Computed values

When Li on Si's site in RhSi (Pnma) is calculated with DFT-r2SCAN, the Bader charge on Li is 0.84 e, the Li site moment, m(Li) is 0 μB, the V_rel is -0.5 Å^3, the minimum Li-Rh distance is 2.46 Å and the minimum Li-Si distance is 2.63 Å.
When an excess Li atom in non-crystalline GeS2 (net charge +1, mean of per-cell minimum-energy sites) is calculated with DFT-r2SCAN (remark: a learned potential made the glass; the guest binds to a flaw of the glass in some cells), the Bader charge on the Li atom is 0.91 e and the total spin magnetic moment is 0.0 μB.
We ran DFT-r2SCAN on vacancy-mediated migration of Li in cubic OsAl (Pm-3m, No. 221) (on the Al sublattice, in a pair with one Al vacancy) and found that its QB(Li, TS) from Bader charge analysis is 0.81 e, its magnetic moment of Li at the transition state is 0 μB, its relaxation volume at the saddle point is 0.7 Å^3, its minimum Li-Al distance at the transition state is 2.32 Å and its minimum Li-Os distance at the transition state is 2.53 Å.
When interstitial Li at the coherent twin boundary on (111) in Si (Fd-3m) (charge +1) is calculated with r2SCAN (VASP), the QTAIM charge of Li at the energetically most favorable site in the fault is 0.9 e, the minimum Li–Si separation for the most stable site within the fault is 2.574 Å, the Q_Bader(Li), far from the fault is 0.8 e and the smallest lithium–silicon separation well away from the fault is 2.431 Å.
When the Hf_Ga–Li_Ga center in beta-Ga2O3 (C2/m, No. 12) (charge -1, on the Ga site with 6 O at 1.94 to 2.07 Å, atom: Li with 6 O at 1.96 to 2.36 Å, part of the defect) is calculated with DFT-r2SCAN, the ground-state Bader charge of Li is 0.87 e.
When lithium interstitial at an intrinsic-type stacking fault with (111) fault plane in cubic InAs (F-43m, No. 216) (defect charge of +1) is calculated with r2SCAN (VASP), the QTAIM charge of Li at the energetically most favorable site in the fault is 0.9 e, the minimum Li–As separation for the most stable site within the fault is 2.655 Å, the Q_Bader(Li), far from the fault is 0.9 e and the smallest lithium–arsenic separation well away from the fault is 2.630 Å.
When brittle cleavage along a (100) sheet of Li solutes occupying Mo lattice sites in cubic Mo (Im-3m, No. 229) (Γ_Li = 2.52 nm⁻² (1 per 4 primitive 2D cells), cell charge q = 0, cut between atomic planes spaced by 1.58 Å, post-cleavage state with Li on the geometry-optimized surface) is calculated with DFT-r2SCAN (remark: r2SCAN probably overstates the clean faces' magnetism), the Bader charge on Li is 0.86 e, the minimum Li-Mo distance is 2.899 Å and the Li height above the topmost host atom is 0.48 Å.
We ran DFT-r2SCAN on W-site Li in amorphous Ni55W45 (arithmetic mean over sites) (remark: a learned potential made the glass) and found that its Bader charge on the Li atom is 0.83 e, its Bader volume of Li is 2.9 Å^3, its m_Li is 0 μB and its shortest Li–X distance (X = any atom) is 2.39 Å.